Computed values

Compound  Symmetry  Method  Lattice constant a [Å]  Lattice constant b [Å]  Lattice constant c [Å]  Density [g/cm³]  Mean distance to the nearest neighbour [Å]  Mean distance from Cs to its 20 nearest neighbours [Å]
CsMg2Hg2As3  Pmmm  HSE  4.464  4.499  10.98  6.076  2.837  4.198